[HSE06] CeAg₂N₂ (P3̄m1), +1.2% (0001) biaxial strain (remark: doubtful): theoretical smallest direct gap = 1.038 eV
[PET-OMAD-S (machine-learned potential)] GaPtHf₄ (I422) (remark: without LO-TO splitting): highest zone-center phonon frequency = 222 cm⁻¹